crystal	space group	system	theory	remark	E_form [eV atom⁻¹]	observed
HfMo2Se8	P-3m1	-	DFT-PBEsol	doubtful: it includes the strain energy of another functional's geometry	-0.14	-
Ni6AgCu	C2/m, #12	-	DFT-PBEsol	-	0.13	-
Y3TiCo8	R3m, #160	-	PET-OMat-S (machine-learned potential)	-	-0.18	-
ordered W0.75Mo0.25O3	Cm, #8	-	DFT-PBEsol	-	-2.16	-
WTiMo2S8	Imm2	-	DFT (LDA)	doubtful: it includes the strain energy of another functional's geometry	-1.20	-
AlIn3N3As	Pm, #6	-	PET-OMAD-S (machine-learned potential)	doubtful: it includes the strain energy of another functional's geometry	-0.17	-
calcium metavanadate	P-31m, #162	-	DFT-r2SCAN	-	-2.77	CaV2O6 (C2/m): formation enthalpy = -2329.3 kJ/mol (single crystal, 298 K)
Rb2CdZnF6	Fm-3m	-	PET-MAD-S 1.6 (machine-learned potential)	-	-2.80	-
MgNi2O5	Cmcm, #63	ferromagnetic order	GAM	doubtful: it includes the strain energy of another functional's geometry	-0.68	-
ordered GaP0.2As0.8	Imm2, #44	-	DFT (LDA)	doubtful: it includes the strain energy of another functional's geometry	-0.33	-
V6MoFe	Pm-3	-	DFT-PBEsol	-	-0.05	-
YHfTaO6	P-31c, #163	-	DFT-r2SCAN	-	-3.63	-
HfZrTiS3Se3	Cm, #8	-	rev-vdW-DF2	-	-1.45	-
C3H5AuFAs	P21/m, #11	-	DFT (LDA)	doubtful: it includes the strain energy of another functional's geometry	0.00	-
Fe4Pd4Pt5	I4/m	-	PET-OMat-S (machine-learned potential)	-	-0.17	-
YRu3AlSb	P-6m2, #187	-	DFT-PBEsol	-	-0.28	-
La4Al2O	I4/mmm, #139	-	DFT-HSE06	-	-1.03	-
Sr3Ga2Cu2O5Se2	I4/mmm, #139	-	SevenNet-l3i5 (machine-learned potential)	-	-1.79	-
IrCo2NiGa4	R-3m, #166	-	DFT (LDA)	doubtful: it includes the strain energy of another functional's geometry	-0.35	-
ZrPtSi3	P2/m, #10	-	DFT-HSE06	-	-0.72	-
ZrPdGe4	P2/m	-	OFR2	doubtful: it includes the strain energy of another functional's geometry	-0.08	-
CeIrSn3	I4mm, #107	-	SevenNet-0 (machine-learned potential)	doubtful: it relaxed to a cell whose proportions differ from the given one's by over 8%	-0.48	-
AuInSnTe4	I-4, #82	-	r2SCAN+rVV10	doubtful: it includes the strain energy of another functional's geometry	-0.23	-
NaLi3H4Se4	P2, #3	-	DFT-HSE06	-	-0.71	-
HfWO4	P-421m	-	TPSS	doubtful: it includes the strain energy of another functional's geometry	-2.56	-
LaPt5	P6/mmm, #191	-	PET-OMat-S (machine-learned potential)	-	-0.79	-
Cd6S3Se2Te	R3m, #160	-	MACE-MPA-0 (machine-learned potential)	-	-0.59	-
FeCoPtMn5	Pmm2, #25	-	DFT-r2SCAN	doubtful: it includes the strain energy of another functional's geometry	0.24	-
AgCu8	I4/mmm, #139	-	DFT-r2SCAN	-	0.04	-
Be2Si2P3As	Pm	P1 order with 50% unlike pairs	DFT-PBEsol	-	-0.27	-
Zn2Ge3	C2/m, #12	-	DFT-PBEsol	-	0.19	-
caesium metaarsenite	P3121, #152	-	rMS-RPBEl	-	-1.31	-